crystal  symmetry  case  method  remark  conduction band minimum below the vacuum level [eV]
Bi2Se2Te  No. 160  two-dimensional (2D) nanosheet, 2 layers  HSE06+D3  doubtful  4.39
Al3As2InP2  No. 8  (010) surface, 8.0 Å film  HSE  -  3.97
CuOPTh  No. 129  (100) surface, 3.9 Å film  BEEF-vdW  -  4.09
LiNbO3-type magnesium metastannate  -  (11-20) surface, 7.9 Å film  GGA-PBEsol  -  5.63
Cs2Se4SrZn2  No. 12  (010) surface, 4.2 Å film  HSE  -  2.18
Sb6S2Te7  C2/m  (110) surface, 8.2 Å film  GGA-PBEsol  -  4.53
Cl4Cs2F2Ge  No. 139  (100) surface, 7.0 Å film  GGA-PBEsol  -  3.45
AgBr3  No. 166  (11-20) surface, 12.5 Å film  GGA-PBEsol  -  5.68